DFT results

compound  symmetry  functional  result
In9ScY2  P4/mmm  DFT (r2SCAN)  bulk elastic modulus 62 GPa
CrF6U  C2/m  r2SCAN+U  electron effective mass at 3° from the normal to the bc plane 1.0 m0; effective mass mn* for electrons 3° away from the c axis 47 m0